compound & case & method & remark & result \\
\hline
splitting of surface-bound SiBr$_2$N(CH$_3$)$_2$ into surface-bound N(CH$_3$)$_2$ and SiBr$_2$ on the Si-terminated (210) face of HfSi (b shortest, a longest) & - & harmonic transition-state theory on rev-vdW-DF2 & this method missed its lab check on barriers; the barrier may be far too high, as the path may not begin at the reactant's lowest pose & common logarithm of the rate constant of the back reaction in s⁻¹ per site, at 300 °C and unit coverages 0.2 \\
α-cristobalite SiO2(101) with 4.9 single silanols per nm² & reaction O-H* + ZnMe2 → O-ZnMe* + CH4 (first ligand exchange), 1.63 nm² cell & transition-state theory on r2SCAN+rVV10 & this method missed its lab check on barriers & log10 surface reaction rate constant (s⁻¹, from the adsorbed state, 300 °C) 8.2; log10 surface reaction rate constant (s⁻¹, from the adsorbed state, 400 °C) 8.8 \\
sphalerite-type CdTe & substitutional molybdenum impurity at the cadmium site & DD-RSH-CAM & - & minimum Mo–Te interatomic distance in charge state -1 2.80 Å; Mo dopant offset from the lattice site at q = -1 0.05 Å \\
low-density amorphous structure of InGaZnO$_4$ at 4.75 grams per cubic centimetre & O atom (bonded to 2 Ga and 1 Zn; 3.60 Å from the defect) at an O vacancy (charge +2; the missing O was bonded to 1 In and 3 Zn; nearest metals Zn at 2.0 Å, Zn at 2.5 Å, In at 2.5 Å, Zn at 2.9 Å and Zn at 3.2 Å) & HSE06 on r2SCAN geometries & such values missed their lab check; a learned potential made the glass & ¹⁷O quadrupole coupling constant (C_Q) 5.23 MHz \\